Compound & Symmetry & System & Theory & Remark & Result \\
\hline
rhombohedral MnPd$_2$Al$_4$ & R-3m & - & SevenNet-0 (machine-learned potential) & - & lowest optical-branch frequency at the BZ center (negative for an imaginary mode) 83.61 cm-1 \\
trigonal CsInZnF$_6$ & P312 & - & PBEsol & - & lowest optical-branch frequency at the BZ center (negative for an imaginary mode) 57.24 cm-1 \\
BaHgZn2 & R3m & - & HSE06 & - & lowest optical-branch frequency at the BZ center (negative for an imaginary mode) 53.15 cm-1 \\
antiperovskite Ba$_3$SnO & - & +1.5% uniaxial strain parallel to [001] & WC & - & lowest optical-branch frequency at the BZ center (negative for an imaginary mode) 42.87 cm-1 \\
orthorhombic CO$_2$ & Pnma & - & LDA & - & lowest optical-branch frequency at the BZ center (negative for an imaginary mode) 58.28 cm-1 \\
Cl & Cmce & at 1.5 GPa & PET-OMAD-S+D3(BJ) (machine-learned potential) & doubtful: it relaxed to a cell whose proportions differ from the given one's by over 8% & lowest optical-branch frequency at the BZ center (negative for an imaginary mode) 22.58 cm-1 \\
tetragonal Ba$_6$MgAu & I4/mmm & - & HSE06 & - & lowest optical-branch frequency at the BZ center (negative for an imaginary mode) 25.77 cm-1 \\
monoclinic ordered Zn$_{0.5}$Hg$_{0.5}$Se & P2$_1$/m & - & rev-vdW-DF2 & - & lowest optical-branch frequency at the BZ center (negative for an imaginary mode) 23.07 cm-1 \\
tetragonal HgSn$_2$Se$_3$ & I4/mmm & - & PBEsol & - & lowest optical-branch frequency at the BZ center (negative for an imaginary mode) 27.75 cm-1; optical reflectivity at a wavelength of 589 nm 59.12 %; RI at 589 nm 3.670; k at 589 nm 3.755; RI at 193 nm 1.151; k at 193 nm 1.642 \\
triclinic C$_6$H$_{28}$N$_6$S$_6$Ge$_2$ & P-1 & cell parameters taken from C$_6$H$_{28}$N$_6$S$_6$Sn$_2$ & PBEsol & - & lowest optical-branch frequency at the BZ center (negative for an imaginary mode) 41.40 cm-1; relative permittivity ε$_r$ (electronic contribution, averaged over directions) 3.323; mean long-wavelength refractive index 1.823 \\
orthorhombic ordered SnS$_{0.6}$Te$_{0.4}$ & Immm & - & PET-MAD-S 1.6 (machine-learned potential) & - & lowest optical-branch frequency at the BZ center (negative for an imaginary mode) -123.5 cm-1 \\
tetragonal Ag$_2$CuAu$_2$ & I4mm & - & PBEsol & - & lowest optical-branch frequency at the BZ center (negative for an imaginary mode) 54.07 cm-1 \\
MgCdSeTe & R3m & -2% biaxial strain in the (10-10) plane & PBEsol & - & lowest optical-branch frequency at the BZ center (negative for an imaginary mode) 32.90 cm-1 \\
tetragonal Ta$_8$Re & I4/mmm & - & SevenNet-l3i5 (machine-learned potential) & - & lowest optical-branch frequency at the BZ center (negative for an imaginary mode) 67.65 cm-1 \\
monoclinic IrPt$_2$Ge$_4$ & C2/m & - & PET-OMAD-S (machine-learned potential) & - & lowest optical-branch frequency at the BZ center (negative for an imaginary mode) 74.50 cm-1 \\
tetragonal CrPt$_6$Sn & P4/mmm & - & PET-OMat-S (machine-learned potential) & - & lowest optical-branch frequency at the BZ center (negative for an imaginary mode) 65.79 cm-1 \\
Ag3Zn & Pm-3m & on the lattice of Ag3Hg & PET-OMAD-S (machine-learned potential) & - & lowest optical-branch frequency at the BZ center (negative for an imaginary mode) 74.66 cm-1 \\
Al6GaP4As3 & R3m & - & PET-OMAD-S (machine-learned potential) & - & lowest optical-branch frequency at the BZ center (negative for an imaginary mode) 41.25 cm-1 \\
orthorhombic MgLa$_3$S & Pmmm & - & HSE06 & - & lowest optical-branch frequency at the BZ center (negative for an imaginary mode) 43.10 cm-1 \\
orthorhombic CrCo$_5$ & Amm2 & - & MEAM (force field) & - & lowest optical-branch frequency at the BZ center (negative for an imaginary mode) 104.6 cm-1 \\
tetragonal FeGa$_2$ & P4/mmm & - & MACE-MPA-0 (machine-learned potential) & not the ground state & lowest optical-branch frequency at the BZ center (negative for an imaginary mode) 122.3 cm-1 \\
trigonal AgAuNiSn & P3m1 & - & HSEsol & - & lowest optical-branch frequency at the BZ center (negative for an imaginary mode) 53.79 cm-1 \\
tetragonal FeCo$_4$Ni$_4$ & I4/mmm & - & EAM (force field) & - & lowest optical-branch frequency at the BZ center (negative for an imaginary mode) 168.1 cm-1 \\
monoclinic SrPt$_4$Sb$_6$ & C2/c & - & MACE-MPA-0 (machine-learned potential) & - & lowest optical-branch frequency at the BZ center (negative for an imaginary mode) 30.73 cm-1 \\
rhombohedral Sc$_5$Hf$_3$O$_8$ & R-3m & - & SevenNet-l3i5 (machine-learned potential) & - & lowest optical-branch frequency at the BZ center (negative for an imaginary mode) -180.1 cm-1 \\
cubic CaTiPb$_2$O$_6$ & F-43m & - & SevenNet-l3i5 (machine-learned potential) & - & lowest optical-branch frequency at the BZ center (negative for an imaginary mode) -207.3 cm-1 \\
rhombohedral Ta$_5$V$_2$ & R-3m & - & PET-OMat-S (machine-learned potential) & - & lowest optical-branch frequency at the BZ center (negative for an imaginary mode) 80.52 cm-1 \\
monoclinic ordered Hf$_{0.5}$Ti$_{0.5}$Pt$_5$ & C2/m & - & SevenNet-l3i5 (machine-learned potential) & - & lowest optical-branch frequency at the BZ center (negative for an imaginary mode) 57.36 cm-1 \\
RuPdGe2Si2 & R-3m & - & SevenNet-l3i5 (machine-learned potential) & - & lowest optical-branch frequency at the BZ center (negative for an imaginary mode) 34.73 cm-1 \\
orthorhombic CaNiSi$_2$ & Cmcm & - & HSE06 & - & lowest optical-branch frequency at the BZ center (negative for an imaginary mode) 116.8 cm-1 \\
Ag3CuRu2 & Amm2 & - & SevenNet-l3i5 (machine-learned potential) & - & lowest optical-branch frequency at the BZ center (negative for an imaginary mode) 35.70 cm-1 \\
rhombohedral Cs$_5$LiSbAs & R3m & - & PET-OMat-S (machine-learned potential) & - & lowest optical-branch frequency at the BZ center (negative for an imaginary mode) 27.15 cm-1 \\